Within r2SCAN, Y2RhIr4Ge3 (space group #115) is found to have an unscreened free-carrier plasma energy ħω_p of 2.71 eV, a lowest principal unscreened plasma frequency of 1.92 eV, a lowest bulk plasmon energy of 17.65 eV, a solar energy absorption of an opaque layer of 46 %, a T_lum (film thickness 10 nm) of 25 % and a hyperbolic bandwidth of 0.00 eV. Within r2SCAN, LaNi4Zn (space group #216) is found to have a number of 5d electrons per lanthanum atom in filled states of 3.0, an occupied La 5d band center relative to the Fermi level of -2.78 eV, a number of 4f electrons per lanthanum atom in filled states of 0.3, an occupied La 4f band center relative to the Fermi level of -1.69 eV, a number of 3d electrons per nickel atom in filled states of 8.9 and an occupied Ni 3d band center relative to the Fermi level of -1.65 eV.